Computed values

Compound  System  Functional  Remark  Result
P at the (11-22)[1-100] symmetric tilt grain boundary in hcp Ru  substituting for Ru, 1.06 solute atoms per nm²  r2SCAN meta-GGA  -  minimum P-Ru internuclear distance 2.45 Å; phosphorus solute charge by Bader partitioning -0.35 e; solute-induced expansion normal to the boundary (relative to the clean boundary) -0.02 Å
P substituting for Al at the Σ3 (112)[1-10] symmetric tilt grain boundary in CsCl-type RuAl  2.29 solute atoms per nm²  r2SCAN meta-GGA  the solute's site lies off the boundary plane  minimum P-Ru internuclear distance 2.37 Å; minimum P-Al internuclear distance 2.75 Å; phosphorus solute charge by Bader partitioning -0.39 e; solute-induced expansion normal to the boundary (relative to the clean boundary) -0.02 Å